Simulation summary

Sb incorporated on the Ge sublattice (site 1 of 6) in ordered Sn₀.₂₅Si₀.₂₅Ge₀.₅ (#156) (substitution level 1/18) was studied in PBE, where its calculated energy gap between occupied and unoccupied states equals 0.000 eV.

Mo2STe3 (P3m1) was studied in vdW-DF2, where its calculated energy gap between occupied and unoccupied states equals 0.199 eV.

Si incorporated on the N sublattice in zinc-blende aluminum nitride (substitution level 1/27) was studied in PBE0, where its calculated energy gap between occupied and unoccupied states equals 0.000 eV, its net spin magnetic moment per cell equals 1 μB and its highest spin moment of any atom equals 0.203 μB.

Cl substituting for Se (next to 3 Sc) in ScGe2SbSe5 (P3m1) (20% Cl) was studied in rev-vdW-DF2 (remark: doubtful: it relaxed to a cell whose proportions differ from the given one's by over 8%), where its calculated energy gap between occupied and unoccupied states equals 0.000 eV.

Sb incorporated on the Cd sublattice (next to 3 S and 1 Se) in ordered CdS₀.₅Se₀.₅ (#156) (with 25% antimony) was studied in LDA, where its calculated energy gap between occupied and unoccupied states equals 0.000 eV.

ordered Cd₀.₅Hg₀.₅S₀.₅Se₀.₅ (#160) (biaxially strained by -3% in the ordered crystal's own (0001) plane) was studied in TPSS, where its calculated energy gap between occupied and unoccupied states equals 0.000 eV.

Within LDA, Al incorporated on the Ge sublattice (site 1 of 3) in ordered Sn₀.₅Ge₁.₅SiN₄ (#6) (with 16.7% aluminum) is found to have a calculated energy gap between occupied and unoccupied states of 0.000 eV.

A neutral Si vacancy (site 9 of 10) in GeCSi10 (P1) (36-atom cell) was studied in AM05, where its calculated energy gap between occupied and unoccupied states equals 0.000 eV.

Within HSEsol, Ru₁₅CoGe₈Si₈ (#1) is found to have a calculated energy gap between occupied and unoccupied states of 0.000 eV and a highest spin moment of any atom of 1.598 μB.

Within rev-vdW-DF2, Cd₅CaO₆ (#12) is found to have a calculated energy gap between occupied and unoccupied states of 0.048 eV.

zinc-blende gallium antimonide was studied in PBEsol, where its calculated energy gap between occupied and unoccupied states equals 0.066 eV.

Within r2SCAN+D3(BJ), a neutral Si self-interstitial in GeSiCSn (#156) (32-atom simulation cell) is found to have a calculated energy gap between occupied and unoccupied states of 0.000 eV.

Within PBE+D3(BJ), substitutional I in trigonal tellurium (#154) (+1% equibiaxial strain parallel to (0001), I doping level 3.7%) is found to have a calculated energy gap between occupied and unoccupied states of 0.000 eV.

Within PBE, AlIn₂Sb₃ (#156) is found to have a calculated energy gap between occupied and unoccupied states of 0.000 eV.

Within r2SCAN, ordered W₀.₅Mo₀.₅Si₂ (#3) is found to have a calculated energy gap between occupied and unoccupied states of 0.103 eV.

A neutral Ga interstitial in InGa3AlAs5 (Cm) (30-atom cell) was studied in r2SCAN0, where its calculated energy gap between occupied and unoccupied states equals 0.000 eV.